First-principles data

| crystal | symmetry | theory | E − E(I-43d) [meV/atom] |
|---|---|---|---|
| hafnium nitride (Hf3N4) | R-3m | r2SCAN | -1.67 |